- amorphous Ga-Zn oxide (Ga:Zn = 1:1), Zn atom (bonded to 4 O; 3.90 Å from the defect) at an O vacancy holding one H (charge +1; as H on metal; the missing O was bonded to 2 Ga and 1 Zn; nearest metals Ga at 1.5 Å, Ga at 2.1 Å, Zn at 2.3 Å, Ga at 3.3 Å and Ga at 3.4 Å): LAK on r2SCAN geometries (remark: such values missed their lab check; a learned potential made the glass) ⁶⁷Zn NMR quadrupolar coupling parameter C_Q -22.4 MHz
- amorphous Ga-Zn oxide (Ga:Zn = 5:1), Zn atom (bonded to 5 O; to 4 O without the defect; 3.09 Å from the defect) at an O vacancy with one H 2.8 Å away (charge -1; as H on metal; the missing O was bonded to 3 Ga; the metals nearest to the vacant site are Ga at 1.5 Å, Ga at 1.6 Å, Ga at 2.3 Å, Ga at 2.9 Å and Ga at 3.1 Å): r²SCAN (remark: such values missed their lab check; a learned potential made the glass; metals trap two of the electrons) ⁶⁷Zn NMR quadrupolar coupling parameter C_Q 12.6 MHz, EFG asymmetry parameter η 0.51
- amorphous In-Zn oxide (In:Zn = 1:3), Zn atom (bonded to 4 O; 3.55 Å from the defect) (the lower in coupling of 2 such) at interstitial H (charge -1; as H on metal; nearest metals Zn at 1.6 Å, In at 1.9 Å, Zn at 2.7 Å, Zn at 3.0 Å and Zn at 3.1 Å): LAK on r2SCAN geometries (remark: such values missed their lab check; a learned potential made the glass; usually not the lowest form at this charge) ⁶⁷Zn NMR quadrupolar coupling parameter C_Q -16.4 MHz
- amorphous InGaZnO_x (In/Ga/Zn molar ratio 1/1/4), Zn atom (bonded to 4 O at 1.97 to 2.09 Å), pristine, quenched model 6: r²SCAN (remark: such values missed their lab check; a learned potential made the glass) ⁶⁷Zn NMR quadrupolar coupling parameter C_Q 14.9 MHz, EFG asymmetry parameter η 0.83
- amorphous In-Zn oxide (In:Zn = 1:2), Zn atom (bonded to 5 O; to 4 O without the defect; 2.72 Å from the defect) at interstitial H (charge -1; as a hydroxyl; nearest metals Zn at 2.4 Å, In at 2.5 Å, Zn at 2.6 Å, In at 2.7 Å and Zn at 2.7 Å): HSE06 on r2SCAN geometries (remark: such values missed their lab check; a learned potential made the glass; it may ionize in a larger cell; metals trap two of the electrons, and in HSE06 such forms are almost never as stable as charge +1) ⁶⁷Zn NMR quadrupolar coupling parameter C_Q 25.8 MHz
- amorphous In-Zn-O with In:Zn = 1:5, Zn atom (bonded to 5 O; to 4 O without the defect; 2.73 Å from the defect) at interstitial H (charge +1; as a hydroxyl; nearest metals Zn at 2.4 Å, Zn at 2.5 Å, Zn at 2.5 Å, Zn at 2.6 Å and Zn at 2.6 Å): HSE06 on r2SCAN geometries (remark: such values missed their lab check; a learned potential made the glass; includes a lasting rearrangement of the glass) ⁶⁷Zn NMR quadrupolar coupling parameter C_Q 15.9 MHz
- amorphous Ga-Zn-O with Ga:Zn = 1:5, Zn atom (bonded to 4 O; 2.97 Å from the defect) at interstitial H (charge -1; as H on metal; nearest metals Zn at 1.6 Å, Zn at 1.7 Å, Zn at 2.7 Å, Zn at 2.9 Å and Zn at 3.0 Å): r²SCAN (remark: such values missed their lab check; a learned potential made the glass; usually not the lowest form at this charge; includes a lasting rearrangement of the glass) ⁶⁷Zn NMR quadrupolar coupling parameter C_Q -15.8 MHz, EFG asymmetry parameter η 0.88
- amorphous In-Zn-O with In:Zn = 2:1, Zn atom (bonded to 4 O and 1 H; to 4 O without the defect; 1.74 Å from the defect) at an O vacancy holding one H (charge -1; as H on metal; the missing O was bonded to 2 In and 1 Zn; nearest metals In at 1.4 Å, In at 2.0 Å, Zn at 3.1 Å, Zn at 3.2 Å and In at 3.7 Å): HSE06 on r2SCAN geometries (remark: such values missed their lab check; a learned potential made the glass; metals trap two of the electrons, and in HSE06 such forms are almost never as stable as charge +1; includes a lasting rearrangement of the glass; the sign means little, as η is near 1) ⁶⁷Zn NMR quadrupolar coupling parameter C_Q 14.6 MHz
- amorphous InGaZnO_x (In/Ga/Zn molar ratio 5/1/3), Zn atom (bonded to 4 O; 2.45 Å from the defect) at interstitial H (charge +1; as a hydroxyl; nearest metals Zn at 2.4 Å, Zn at 2.5 Å, Zn at 2.5 Å, In at 2.6 Å and In at 2.7 Å): HSE06 on r2SCAN geometries (remark: such values missed their lab check; a learned potential made the glass; the structure isn't a minimum in HSE06; includes a lasting rearrangement of the glass) ⁶⁷Zn NMR quadrupolar coupling parameter C_Q -22.9 MHz
- amorphous Ga-Zn-O with Ga:Zn = 2:1, Zn atom (bonded to 4 O; 3.70 Å from the defect) at interstitial H (charge +1; as a hydroxyl; nearest metals Zn at 2.4 Å, Ga at 2.4 Å, Ga at 2.6 Å, Zn at 2.6 Å and Ga at 2.8 Å): r²SCAN (remark: such values missed their lab check; a learned potential made the glass; includes a lasting rearrangement of the glass; the sign means little, as η is near 1) ⁶⁷Zn NMR quadrupolar coupling parameter C_Q 22.5 MHz, EFG asymmetry parameter η 0.92
- amorphous Ga-Zn-O with Ga:Zn = 1:2, Zn atom (bonded to 4 O at 1.88 to 2.14 Å), pristine, quenched model 6: r²SCAN (remark: such values missed their lab check; a learned potential made the glass) ⁶⁷Zn NMR quadrupolar coupling parameter C_Q 26.8 MHz, EFG asymmetry parameter η 0.53
- amorphous InGaZnO_x (In/Ga/Zn molar ratio 3/1/1), Zn atom (bonded to 4 O; 3.73 Å from the defect) at interstitial H (charge -1; as a hydroxyl; nearest metals Ga at 2.4 Å, Ga at 2.4 Å, In at 3.0 Å, In at 3.0 Å and Zn at 3.3 Å): LAK on r2SCAN geometries (remark: such values missed their lab check; a learned potential made the glass; metals trap two of the electrons, and in HSE06 such forms are almost never as stable as charge +1; includes a lasting rearrangement of the glass) ⁶⁷Zn NMR quadrupolar coupling parameter C_Q -13.1 MHz
- amorphous InGaZnO_x (In/Ga/Zn molar ratio 1/3/6), Zn atom (bonded to 3 O and 1 H; to 4 O without the defect; 1.97 Å from the defect) at an O vacancy holding one H (charge -1; as H on metal; the missing O was bonded to 1 Ga and 3 Zn; nearest metals Ga at 1.8 Å, Zn at 2.0 Å, Zn at 2.0 Å, Zn at 2.6 Å and In at 3.3 Å): LAK on r2SCAN geometries (remark: such values missed their lab check; a learned potential made the glass; it may ionize in a larger cell; metals trap two of the electrons, and in HSE06 such forms are almost never as stable as charge +1) ⁶⁷Zn NMR quadrupolar coupling parameter C_Q 47.8 MHz
- amorphous InGaZnO_x (In/Ga/Zn molar ratio 2/1/3), Zn atom (bonded to 5 O; 3.31 Å from the defect) at an O vacancy holding one H (charge -1; as H on metal; the missing O was bonded to 2 In and 1 Ga; nearest metals In at 1.9 Å, Ga at 1.9 Å, In at 2.4 Å, Zn at 2.6 Å and Zn at 3.3 Å): HSE06 on r2SCAN geometries (remark: such values missed their lab check; a learned potential made the glass; it may ionize in a larger cell; metals trap two of the electrons, and in HSE06 such forms are almost never as stable as charge +1; the sign means little, as η is near 1) ⁶⁷Zn NMR quadrupolar coupling parameter C_Q -23.9 MHz
- amorphous In-Ga-Zn oxide (In:Ga:Zn = 5:1:6), Zn atom (bonded to 4 O; 3.79 Å from the defect) at an O vacancy with one H 2.5 Å away (charge -1; as H on metal; the missing O was bonded to 3 In; the metals nearest to the vacant site are In at 1.9 Å, In at 2.2 Å, In at 2.4 Å, In at 2.5 Å and Ga at 3.6 Å): LAK on r2SCAN geometries (remark: such values missed their lab check; a learned potential made the glass; it may ionize in a larger cell; metals trap two of the electrons, and in HSE06 such forms are almost never as stable as charge +1; includes a lasting rearrangement of the glass) ⁶⁷Zn NMR quadrupolar coupling parameter C_Q -14.2 MHz
- amorphous InGaZnO_x (In/Ga/Zn molar ratio 3/2/1), Zn atom (bonded to 4 O; 2.57 Å from the defect) at an O vacancy (charge +2; the missing O was bonded to 1 In, 1 Ga and 1 Zn; nearest metals Ga at 2.2 Å, In at 2.5 Å, Zn at 2.6 Å, In at 3.1 Å and Ga at 3.5 Å): r²SCAN (remark: such values missed their lab check; a learned potential made the glass; the sign means little, as η is near 1) ⁶⁷Zn NMR quadrupolar coupling parameter C_Q 23.5 MHz, EFG asymmetry parameter η 0.99
- amorphous In-Zn oxide (In:Zn = 1:1), Zn atom (bonded to 4 O; 2.79 Å from the defect) at interstitial H (charge -1; as a hydroxyl; nearest metals Zn at 2.4 Å, Zn at 2.5 Å, Zn at 2.8 Å, Zn at 2.8 Å and Zn at 2.8 Å): r²SCAN (remark: such values missed their lab check; a learned potential made the glass; it may ionize in a larger cell; metals trap two of the electrons, and in HSE06 such forms are almost never as stable as charge +1) ⁶⁷Zn NMR quadrupolar coupling parameter C_Q -16.2 MHz, EFG asymmetry parameter η 0.47
- glassy InGaZnO₄, Zn atom (bonded to 5 O; 3.20 Å from the defect) at an O vacancy holding one H (charge -1; as H on metal; the missing O was bonded to 2 In and 1 Zn; nearest metals In at 1.8 Å, In at 1.9 Å, Zn at 2.2 Å, Ga at 2.8 Å and Ga at 3.0 Å): r²SCAN (remark: such values missed their lab check; a learned potential made the glass; the structure isn't a minimum in HSE06; it may ionize in a larger cell; metals trap two of the electrons, and in HSE06 such forms are almost never as stable as charge +1) ⁶⁷Zn NMR quadrupolar coupling parameter C_Q 24.8 MHz, EFG asymmetry parameter η 0.18
- amorphous InGaZnO_x (In/Ga/Zn molar ratio 1/2/1), Zn atom (bonded to 5 O; to 6 O without the defect; 2.73 Å from the defect) at interstitial H (charge +1; as a hydroxyl; nearest metals Ga at 2.4 Å, Ga at 2.4 Å, Zn at 2.6 Å, Zn at 2.7 Å and In at 2.8 Å): r²SCAN (remark: such values missed their lab check; a learned potential made the glass) ⁶⁷Zn NMR quadrupolar coupling parameter C_Q -19.4 MHz, EFG asymmetry parameter η 0.24
- amorphous InGaZnO_x (In/Ga/Zn molar ratio 2/1/1), Zn atom (bonded to 5 O; 3.64 Å from the defect) at interstitial H (charge +1; as a hydroxyl; nearest metals Zn at 2.5 Å, In at 2.5 Å, Ga at 2.7 Å, In at 2.7 Å and In at 2.9 Å): r²SCAN (remark: such values missed their lab check; a learned potential made the glass; includes a lasting rearrangement of the glass) ⁶⁷Zn NMR quadrupolar coupling parameter C_Q 14.5 MHz, EFG asymmetry parameter η 0.74
- amorphous InGaZnO_x (In/Ga/Zn molar ratio 1/4/1), Zn atom (bonded to 4 O; 3.20 Å from the defect) at an O vacancy holding two H (charge 0; as two H on metals; the missing O was bonded to 3 Ga; nearest metals Ga at 2.1 Å, Ga at 2.3 Å, Ga at 2.9 Å, Zn at 3.0 Å and Ga at 3.2 Å): LAK on r2SCAN geometries (remark: such values missed their lab check; a learned potential made the glass; includes a lasting rearrangement of the glass) ⁶⁷Zn NMR quadrupolar coupling parameter C_Q -19.4 MHz